First-principles data

Ag-Hg-Cu compound AgHg2Cu3 (P-3m1) / LDA (remark: doubtful: it includes the strain energy of another functional's geometry) / formation enthalpy 0.1 eV/atom
Ag3AsO4 (silver arsenate) (P-43n) / PBEsol / formation enthalpy -0.6 eV/atom; vs experiment: formation enthalpy -634.3 kJ/mol (298 K)